[r2SCAN] BaMgAuAl2 (Imm2): resistivity times mean free path along worst axis = 18.3 ×10⁻¹⁶ Ω m²
[r2SCAN] tantalum manganese germanide (Ta₄MnGe) (No. 124): resistivity times mean free path along worst axis = 32.9 ×10⁻¹⁶ Ω m²
[r2SCAN+rVV10] RhGeTe4 (C2/m): resistivity times mean free path along worst axis = 27.4 ×10⁻¹⁶ Ω m²
[r2SCAN] intermetallic CoPt₂ (No. 139): resistivity times mean free path along worst axis = 14.1 ×10⁻¹⁶ Ω m², spin polarisation of current = 35 %
[r2SCAN] NbFeRuIr (Pmmm): resistivity times mean free path along worst axis = 13.3 ×10⁻¹⁶ Ω m²
[r2SCAN] Ba2Zn4GaSn3 (P-4m2): resistivity times mean free path along worst axis = 65.3 ×10⁻¹⁶ Ω m²
[r2SCAN] scandium iron palladium carbide (Sc₂FePdC) (No. 123): resistivity times mean free path along worst axis = 15.0 ×10⁻¹⁶ Ω m²
[r2SCAN] FeRh6Cu (P4/mmm): resistivity times mean free path along worst axis = 6.86 ×10⁻¹⁶ Ω m², spin polarisation of current = 23 %